First-principles data

Formula  Symmetry  Case  Theory  Remark  Result
Ba6Sr2Pd  Fm-3m  (111) surface plane, 21.6-Å-thick slab  optB88-vdW  -  workfunction 2.4 eV
GeSb2Se4  Cm  -  SCAN+rVV10  -  calculated VBM–CBM gap 0.2 eV
L12 PtCu3  -  Fe_Cu, site fraction 1/24  LDA+SOC  -  density of states N(E) averaged over approximately E_F ± 0.4 eV 0.490 states/eV per atom; net spin magnetisation per cell 3.837 Bohr magnetons; highest spin magnetic moment among all atomic sites 2.958 Bohr magnetons; maximum absolute local orbital moment 0.032 Bohr magnetons
Mo5Pt4  I4/mmm  -  LDA  doubtful: it includes the strain energy of another functional's geometry  ΔE_f -0.2 eV/atom
BaPd2Au  R-3m  (10-10) surface plane, 8.0-Å-thick slab  HISS  -  calculated VBM–CBM gap 0.0 eV
RbC2O2  P-1  -  SCAN  -  calculated largest eigenvalue gap in the neighborhood of the Fermi level 3.066 eV; calculated gap between the highest occupied and lowest unoccupied levels 3.066 eV
Hf5MoRu4  P4/mmm  (101) surface plane, 6.3-Å-thick slab  HSE06  -  density of states N(E) averaged over approximately E_F ± 0.2 eV 0.503 states/eV per atom
CoAg  R-3m  Ru_Co, site fraction 1/16  PBEsol  -  substitution energy E_sub 0.3 eV